Computed values

| compound | case | method | remark | Cl 2p3/2 BE (vs. E_vac of the adsorbate-free surface, one-point calibration to experiment) [eV] |
|---|---|---|---|---|
| non-crystalline HfO₂ carrying 6.7 OH per nm² of surface | Cl atom (bonded to W, and to Hf of the surface) of intact adsorbed WCl6, at a coverage of 0.84/nm² | PBEsol ΔSCF on r2SCAN+rVV10 geometries | its lab check passed, but had no case like this; one small patch, and a learned potential made the glass; at best metastable, as a reacted form is lower; a bond of the surface opens | 202.50 |